1. bare (-111) surface of monoclinic ZrO2, Cl atom (bonded to Si) of intact adsorbed SiHCl3, surface concentration Γ = 0.75 nm⁻²: HSE06 ΔSCF on r2SCAN+rVV10 geometries (remark: its lab check passed, but had no case like this; at best metastable, as a reacted form is lower) binding energy E_b of the chlorine 2p3/2 level with respect to the vacuum level of the surface without adsorbates (calibrated to one measured line) 204.16 eV
2. Si(100)-(2×1) with every dimer capped by one OH and one H, the OH groups aligned on one side of the row, Cl atom (in Cl2P; bonded to P; one of 2 alike) of reacted PCl3 (split into Cl2P (on Si) and Cl (on Si)), surface concentration Γ = 0.85 nm⁻²: HSE06 ΔSCF on r2SCAN+rVV10 geometries (remark: its lab check passed, but had no case like this; the surface is metastable, as it has a lower form; other products may be lower) binding energy E_b of the chlorine 2p3/2 level with respect to the vacuum level of the surface without adsorbates (calibrated to one measured line) 204.08 eV
3. clean hexagonal La2O3(0001), Cl atom (bonded to 3 La of the surface) of reacted SiMe3Cl (split into C3H9Si (on O) and Cl (on La)), surface concentration Γ = 0.83 nm⁻²: r2SCAN ΔSCF on r2SCAN+rVV10 geometries (remark: its lab check passed, but had no case like this; other products may be lower; a little less sure, as it converged slowly) binding energy E_b of the chlorine 2p3/2 level with respect to the vacuum level of the surface without adsorbates (calibrated to one measured line) 202.37 eV
4. clean Ta(110) surface, Cl atom (bonded to Hf, and to 3 Ta of the surface; one of 2 alike) of intact adsorbed HfCl4, surface concentration Γ = 0.81 nm⁻²: r2SCAN ΔSCF on r2SCAN+rVV10 geometries (remark: its lab check passed, but had no case like this; partly dissociated, with a bond stretched by over 18%) Cl 2p3/2 binding energy (referenced to the Fermi level, calibrated to one measured line) 199.94 eV